B3LYP-D4/C-PCM run on intermediate 2 of the aqueous SiF3-OSiH3 + H3PO4 reaction (Si-O bond breaking, cluster model of SiO2), 4 further explicit waters, etchant at 1 mol/L, associative path; at this point: adduct finished: Si–O(leaving group) distance = 1.740 angstrom
HSE run on hydrogen interstitial near the heterointerface of an amorphous ZrO2 film on amorphous Al2O3, d = 1.9 Å from interface 2 into a-ZrO2, bonding: 1 O (q = +1), 2 Zr (q = -1) (remark: one site in one model; a metastable level; the H stays a proton, with its electrons on the stack's own atoms; this method missed its lab check; includes rebonding) finished: vertical charge transition level above the VBM of amorphous ZrO2 (charge -1 → 0) = 0.23 eV, relaxation energy after the vertical transition from charge -1 to 0 = 3.33 eV, mass-weighted structural difference between the equilibrium geometries in charge states 0 and -1 = 10.5 amu^½ Å
r2SCAN on HSE06 geometries run on rock salt magnesium monoxide, Ti_Mg–N_O pair, charge -1, spin 1, about C2 symmetry, nucleus: Mg with 1 N at 2.07 Å and 5 O at 2.13 to 2.15 Å, 2.93 Å from the atom with the most spin, mean of 2 alike finished: ²⁵Mg quadrupolar coupling constant C_Q = -8.81 MHz, site spin magnetisation (Voronoi-cell integration) = 0.007 electrons
DD-r2SCAN run on monoclinic hafnium(IV) oxide (P21/c), Y_Hf–Lu_Hf pair, ground-state configuration in each charge state (remark: not checked against measurements) finished: minimum principal component of the elastic dipole tensor for q = 0 (positive = expansive) = 8.1 eV, second-largest principal component of the elastic dipole tensor for charge state 0 (positive if the defect expands the lattice) = 18.5 eV, largest eigenvalue of the defect force-dipole tensor at charge 0 (positive when the defect expands the lattice) = 24.7 eV
RPBE//rev-vdW-DF2 run on reaction SiH2I2* → SiH2I* + I* on Si-terminated PtSi(011) (axes b < a < c) precovered with 3.8 CH3 per nm², in-plane cell area 1.58 nm² finished: reverse barrier height, E_b,rev, from products at infinite separation on the surface = 1.88 eV, E_TS relative to the gas-phase reactant = 0.70 eV
ωB97M-V/SMD//B3LYP-D4 run on acid hydrolysis of the Ge–N bond by aqueous H3O⁺ in the GeF3-NH2 cluster model of an oxidized germanium nitride surface, 3 extra explicit H2O, [etchant] = 1 M, associative pathway (remark: this method missed its lab check) finished: E_el(INT3, adduct) − E_el(separated reactants) = -149.7 kJ/mol, electronic energy of the fourth transition state relative to the separated reactants (Ge-N breaks and 2 H transfers) = -41.3 kJ/mol, electronic energy ΔE of the product complex referenced to the free reactants = -149.0 kJ/mol
B3LYP-D4/C-PCM run on fourth transition state in the aqueous cleavage of the Si-N bond of Si(NH2)2-NH in the ring Si(NH2)2NH(SiH2NH)3 (a cluster model of silicon nitride) by acid hydrolysis with H3O⁺, 3 further explicit waters, etchant at 1 mol/L, associative path; at this point: Si-N breaks finished: Si–N(leaving group) distance = 2.477 angstrom, magnitude of the unstable-mode frequency = 130 cm-1
ωB97M-V/SMD//B3LYP-D4 run on H3PO4-facilitated reaction of water with SiH(OH)2-SiH3 (a silicon cluster model) that breaks the Si–Si bond in aqueous solution, adduct-free direct pathway, 1 M etchant, 3 added explicit waters (remark: this method missed its lab check) finished: electronic energy of the reactant complex relative to the isolated reactants = -45.2 kJ/mol, electronic energy of the transition state relative to the separated reactants (Si-O forms, Si-Si breaks and 2 H transfers) = 43.6 kJ/mol, electronic energy ΔE of the product complex referenced to the free reactants = -144.6 kJ/mol
HSE run on zinc-blende GaAs (F-43m), Ga on As's site next to O on As's site, in its lowest form at each charge (remark: the spin is unsure) finished: relaxation volume in charge state +1 with the Fermi level at the valence band maximum = -5.5 Å3, relaxation volume ΔV_rel of the +1 charge state, Fermi energy at the conduction band edge = 13.4 Å3, min. slope of formation energy vs. (001) biaxial tensile strain across orientational variants of the defect, q = +1, E_F = VBM = 6 meV/%, upper bound over defect orientations of the formation energy change per unit tensile biaxial strain in the (001) plane, charge +1, Fermi level at VBM = 46 meV/%, dE_f/dε for uniaxial stress ∥ [110] (ε > 0 in tension, q = +1, E_F = E_VBM, min. over orientations) = -60 meV/%, upper limit over orientations of the formation energy vs. tensile strain slope, uniaxial stress along [110], charge +1, Fermi energy at the valence band edge = 93 meV/%
r²SCAN run on Si dangling bond (backed by three O) with added NH2 near the interface of nitrided SiO2 on Si(001), in the amorphous SiO2, 5.9 Å away from interface 1 (remark: one site in one model; the site was built around H, so may be tight; a lower structure may be missing; not checked against measurements) finished: reaction energy for passivation exchanging atoms with gas-phase N2 and H2, Fermi level at mid-gap of Si, exothermic negative = -2.70 eV, energy of passivation by NH3 with elimination of 1/2 H2 (E_F midway between the Si VBM and CBM, negative if exothermic) = -1.71 eV
HSE06 on r2SCAN geometries run on boron monoarsenide (F-43m), relaxed [100] tensile loading at a fixed hydrostatic pressure of 4 GPa, with the pressurized crystal as the stress and strain reference (remark: not checked against measurements) finished: ideal tensile strength estimated at the r2SCAN peak strain = 60.8 GPa
r²SCAN run on hafnium zirconate (P-1), Ag_Zr center, ordered alloy finished: nearest-neighbour Ag–O distance, charge state +1 = 1.98 angstrom, off-center displacement of Ag (charge state +1) = 0.63 angstrom, nearest-neighbour Ag–O distance, charge state -3 = 2.26 angstrom, off-center displacement of Ag (charge state -3) = 0.09 angstrom